A neutral Ag monovacancy in Ag6SrBa2 in No. 162 (27-atom host supercell, chemical potentials taken from the elemental phases) was studied in r2SCAN, where its formation enthalpy equals 0.65 eV.
A (10-10)-oriented surface of AlIrF6 in No. 148 (7.1 Å slab) was studied in HISS, where its ionisation energy equals 9.10 eV.
Mo5Ta3 in No. 107 was studied in PBEsol, where its DOS within ~0.4 eV of EF equals 0.519 states/eV per atom.
Within PBEsol, HfGeSi2O8 in No. 35 is found to have an aggregate shear-wave velocity VS of 4.732 km/s and a Debye temperature from elastic wave velocities of 742.4 K.
Within r2SCAN, InAl3P2Sb2 in Cm is found to have an enthalpy of formation of -0.38 eV/atom.
Z phase (CrNbN) was studied in r²SCAN+rVV10, where its DOS within ~0.4 eV of EF equals 0.364 states/eV per atom.
Mo2VSe6 in Cm was studied in r²SCAN+D3(BJ), where its V/N equals 20.1 Å3/atom.
Within PET-OMat-S (machine-learned potential), AgZr4Hf in No. 123 is found to have a compression modulus of 92 GPa.
Mn-site Ta in Ge2MnSe4 in No. 166 (on 1 of 4 sublattice sites) was studied in rVV10, where its DOS within ~0.4 eV of EF equals 0.403 states/eV per atom, its spin polarization near EF equals 24.49 %, its net magnetic moment of the simulation cell (spin only) equals 10.38 μB and its maximum atom-resolved spin moment equals 3.452 μB.
Within PBEsol+D3(BJ)+U+SOC, a (001)-oriented surface of AgErTe2 in No. 113 (9.4 Å slab) is found to have a maximum atom-resolved spin moment of 2.826 μB and a largest magnitude of the atomic orbital moment μL of 3.304 μB.
Within HSE06, IrLaSiP in No. 129 is found to have a DOS within ~0.4 eV of EF of 0.268 states/eV per atom.
NiCo3Fe3 in No. 160 was studied in PBEsol, where its lowest zone-center optical phonon frequency (negative if imaginary) equals 33.08 cm-1.
Zn substituting for Mn (site 1 of 2) in Mn3Co4Si in I4/mmm (1 in 12) was studied in PBEsol+DMFT, where its highest long-lived on-site d-electron moment in the paramagnetic (PM) phase equals 3.291 μB and its largest instantaneous d-shell moment m_inst equals 3.503 μB.
Within r2SCAN, Ti-site Ta (next to 4 Cu and 4 Ru) in CuRu3Ti4 in No. 47 (on 1 of 16 sublattice sites) is found to have a cell parameter a of 3.074 Å, a b lattice parameter of 4.330 Å, a cell length c of 8.679 Å, an average bond length at the dopant site (8 nearest neighbors) of 2.693 Å and a per-atom volume change ΔV/V0 of 0.478 %.
Within AM05, Co-site Sb in Heusler Co2MnGe (on 1 of 16 sublattice sites) is found to have a DOS within ~0.4 eV of EF of 0.502 states/eV per atom, a spin polarization near EF of 12.28 %, a net magnetic moment of the simulation cell (spin only) of 41.8 μB and a maximum atom-resolved spin moment of 3.142 μB.
Cu-site Zn in MnCuNaSe2 in No. 8 (on 1 of 6 sublattice sites) was studied in PBEsol (remark: doubtful: it relaxed to a cell whose proportions differ from the given one's by over 8%), where its net magnetic moment of the simulation cell (spin only) equals 0.048 μB and its maximum atom-resolved spin moment equals 3.852 μB.